Calculated properties

TASK run on BTe (Fmm2, #42), [010], [100] shear strain component = +3.38% (remark: doubtful) finished: hole mass (harmonic mean over directions) = 0.261 m_e
r2SCAN-L run on TiAlN2 (Cm, #8) (remark: doubtful: it includes the strain energy of another functional's geometry) finished: energy relative to the P3m1 order = -68.28 meV/atom
r2SCAN+D3(BJ) run on C14H10N4O4 (P-1, #2), uniaxial strain ε = -2.4% along [100] finished: theoretical band gap = 2.8 eV
PBEsol run on B2PN (I-42d) finished: hole mass (harmonic mean over directions) = 0.775 m_e, shear modulus (Hill average) = 225.2 GPa, Young's modulus (Hill average) = 516.2 GPa, elastic constant C11 = 494.3 GPa, elastic constant C12 = 117.1 GPa
r2SCAN run on FeCo3 (P4/mmm, #123) finished: density of states within about 0.2 eV of the Fermi level = 0.657 states/eV per atom, spin polarisation near the Fermi level = -58.96 %, largest spin moment on one atom = 2.955 μB
PBEsol run on HfGe (P63/mmc) finished: density of states within about 0.2 eV of the Fermi level = 0.362 states/eV per atom, mean Fermi velocity = 4.988 10⁵ m/s
PBEsol+DMFT run on V3W2Al (P4/mmm, #123) finished: largest lasting moment of a d shell in the paramagnet = 0.251 μB, largest instantaneous moment of a d shell = 1.871 μB, mass enhancement of the quasiparticles = 1.222
TASK run on Al2GeS (I-42d, #122), 4 GPa finished: hole mass (harmonic mean over directions) = 0.551 m_e, median energy of the optical transitions = 5.314 eV
LDA (VWN) run on NdScSb (I4/mmm) finished: net moment = 1.6 μB per atom
r2SCAN run on Tl-2212 (Ba2CaCu2Tl2O8), uniaxial strain ε = +1.6% along [100] finished: density of states within about 0.4 eV of the Fermi level = 0.139 states/eV per atom, energy relative to the unstrained cell = 1.266 meV/atom, uniaxial stress, positive in tension = 1.965 GPa
PBEsol run on B2 RuGa (Pm-3m), +1.5% biaxial strain in the (001) plane finished: density of states within about 0.2 eV of the Fermi level = 0.882 states/eV per atom, mean Fermi velocity = 4.886 10⁵ m/s, energy relative to the unstrained cell = 5.497 meV/atom, mean in-plane stress, positive in tension = 4.580 GPa
r2SCAN0 run on Na2BeGeAs2 (P3m1) finished: theoretical band gap = 2.5 eV
PBEsol run on B2 MnPd (Pm-3m, #221), -3% biaxial strain in (111), no Poisson relaxation (remark: not the ground state) finished: mean distance to the nearest neighbour = 2.587 Å, shortest distance from Mn to its first shell of neighbours = 2.587 Å, longest distance from Mn to its first shell of neighbours = 2.658 Å
r2SCAN run on FeCo3Cd4 (P4/mmm, #123) finished: density of states within about 0.2 eV of the Fermi level = 0.479 states/eV per atom, spin polarisation near the Fermi level = -34.90 %, largest spin moment on one atom = 2.887 μB
LDA run on WNb2S6 (P-6m2, #187) (remark: doubtful: it includes the strain energy of another functional's geometry) finished: energy of formation = -1.2 eV per atom
DD-r2SCANH run on CdSn2O2I2 (C2/m, #12), constrained to the CdSn2O2Br2 lattice finished: theoretical band gap = 2.2 eV